Computed values

Q: What does mBEEF give for a slab cut parallel to the (001) plane of CuNi (approx. thickness 12 Å, Ru instead of the outermost Cu)?
A: The electronic DOS in a window of about ±0.2 eV centered on the Fermi energy is 0.716 states/eV per atom, the spin polarization near the Fermi level is -55.19 % and the maximum atom-resolved spin moment is 1.882 Bohr magnetons.

Task: estimate the MS0 result for AuV<sub>8</sub> (space group I4/mmm, no. 139).
Answer: electronic DOS in a window of about ±0.2 eV centered on the Fermi energy 0.975 states/eV per atom

Task: estimate the HSE result for a (010) slab of Pd<sub>8</sub>Pt<sub>3</sub>Mg<sub>2</sub> (space group P-1, no. 2) (11.8 Å thick).
Answer: electronic DOS in a window of about ±0.2 eV centered on the Fermi energy 0.789 states/eV per atom

Task: estimate the HISS result for a (110) film of WRu3Al2 (about 8 Å thick ({110} on the underlying cubic axes), with Ga for the outermost Al).
Answer: electronic DOS in a window of about ±0.2 eV centered on the Fermi energy 0.359 states/eV per atom

Q: What does DFT-LDA give for a (010) slab of MoV (space group Pmmn, no. 59) (13.0 Å thick)?
A: The electronic DOS in a window of about ±0.2 eV centered on the Fermi energy is 1.001 states/eV per atom.

Task: estimate the HSE result for the (010) surface of Rb4Hg2O (space group C2/m) (4.2 Å film).
Answer: electronic DOS in a window of about ±0.2 eV centered on the Fermi energy 0.543 states/eV per atom

Task: estimate the GGA-PBEsol result for the (110) surface of AuSb (space group Fm-3m) (8.0 Å film) (remark: doubtful).
Answer: electronic DOS in a window of about ±0.2 eV centered on the Fermi energy 0.523 states/eV per atom

Task: estimate the TM result for the (11-20) surface of La3P2S (space group P-3m1) (4.2 Å film).
Answer: electronic DOS in a window of about ±0.2 eV centered on the Fermi energy 0.418 states/eV per atom

Task: estimate the HSE result for a (001) film of HfTi2VO8 (about 10 Å thick (on the ordered crystal's own axes), with Se for the outermost O).
Answer: electronic DOS in a window of about ±0.2 eV centered on the Fermi energy 0.070 states/eV per atom, spin polarization near the Fermi level 59.98 % and maximum atom-resolved spin moment 1.567 Bohr magnetons

Q: What does HSE give for a slab cut parallel to the (100) plane of ordered W<sub>0.5</sub>Mo<sub>0.5</sub> (approx. thickness 8 Å, Nb instead of the outermost Mo)?
A: The electronic DOS in a window of about ±0.2 eV centered on the Fermi energy is 0.633 states/eV per atom.

Task: estimate the r2SCAN+SOC result for a (001) slab of NiRh<sub>8</sub> (space group I4/mmm, no. 139) (3.8 Å thick).
Answer: electronic DOS in a window of about ±0.2 eV centered on the Fermi energy 2.138 states/eV per atom

Q: What does r²SCAN give for the (10-10) surface of BaRh2In (space group P63/mmc) (8.0 Å film)?
A: The electronic DOS in a window of about ±0.2 eV centered on the Fermi energy is 0.817 states/eV per atom.

Q: What does r²SCAN give for a (10-10) slab of Cu<sub>6</sub>Ba<sub>2</sub>P<sub>3</sub> (space group P-62m, no. 189) (20.0 Å thick) (remark: doubtful: the cells may differ in a second way, such as a distortion that only some of them made, so their differences needn't come from the stated change)?
A: The electronic DOS in a window of about ±0.2 eV centered on the Fermi energy is 0.199 states/eV per atom.

Q: What does BEEF-vdW give for a (010) slab of Al<sub>2</sub>AgMgSr (space group Imm2, no. 44) (9.0 Å thick) (remark: doubtful)?
A: The electronic DOS in a window of about ±0.2 eV centered on the Fermi energy is 0.644 states/eV per atom.

Task: estimate the BLYP result for the (110) surface of RhPdZnAl (space group P4mm) (6.4 Å film).
Answer: electronic DOS in a window of about ±0.2 eV centered on the Fermi energy 0.366 states/eV per atom

Task: estimate the GGA-PBEsol result for a (001) slab of CuZrSi (space group Pnma, no. 62) (7.2 Å thick).
Answer: electronic DOS in a window of about ±0.2 eV centered on the Fermi energy 0.848 states/eV per atom